Sb$_{2}$AsSe$_{2}$ [C2/m, #12] by HSE06+D3 → mean interlayer distance 5.504 Å
Hf$_{4}$SSe$_{6}$Te [Cm, #8] by HSE06+D3 → mean interlayer distance 6.421 Å